Calculated properties

DFT (r2SCAN) gives ordered CsMg<sub>0.5</sub>Cd<sub>0.5</sub>Br<sub>3</sub> (#225) (remark: doubtful) a hole mass (harmonic mean over directions) of 1.112 m_e.